Calculated properties

amorphous oxide of In and Ga in the atomic ratio 3:1, O atom (bonded to 4 In; 2.52 Å from the defect) at interstitial H (charge -1; as H on metal; nearest metals In at 1.9 Å, In at 2.0 Å, Ga at 2.7 Å, In at 3.2 Å and In at 3.2 Å)
functional: r2SCAN
remark: not checked against measurements; a learned potential made the glass; usually not the lowest form at this charge; includes a lasting rearrangement of the glass; without the cell's charged background, about 0.2 eV higher per unit of positive charge; with the core hole its sign may differ
O 1s BE shift (initial state only) vs. mean O BE of the defect-free film: -0.37 eV
initial-state O 1s core-level binding energy shift relative to the same atom in the defect-free structure: -0.04 eV

an extra Ir atom in amorphous GeO2, charge +1, Fermi level at mid-gap, mean over cells' lowest sites
functional: r2SCAN+rVV10 on r2SCAN geometries
remark: not checked against measurements; a learned potential made the glass
solution energy referenced to bulk Ir: 2.80 eV
solution energy referenced to the isolated Ir atom: -4.77 eV

a free-standing (010) film of 2 cation layers cut from polar orthorhombic (Pca21) Hf0.5Zr0.5O2, polar axis c, Hf and Zr in alternate planes, bare
functional: one-shot HSE06 on r2SCAN+rVV10 orbitals and geometries
remark: this method missed its lab check; it may have no barrier to the lower form; only metastable; the k-mesh can miss a band edge
IE from the bulk valence band edge (two-face mean): 8.02 eV

a single Ni adatom on monolayer MoS2 under 3% of biaxial tension
functional: r2SCAN+rVV10
nearest-neighbour distance to S at the preferred adsorption site: 2.12 angstrom
adsorption height at the most stable site, measured from the clean surface's topmost atom: 0.93 angstrom
Bader charge at the lowest-energy site: 0.42 e
unsigned Hirshfeld spin moment of the adatom in its ground-state adsorption site: 0.00 μ_B